DFT results

Task: estimate the RPBE result for a Si dangling bond (backed by one Ge, one O and one Si) near the interface of HfO2/SiO2 on Si0.5Ge0.5(001) strained to Si (0.4 Å into the Si0.5Ge0.5 from interface 4, the lower (001) face of Si0.5Ge0.5 against SiO2, total charge 0, reaction: among the atoms of Si• + HF, a step that breaks Hf-F and forms Si-F) (remark: one path at one site in one model; the products have a lower arrangement; not checked against measurements).
Answer: energy of the final state relative to the neutral dangling bond alone and HF in the gas -0.68 eV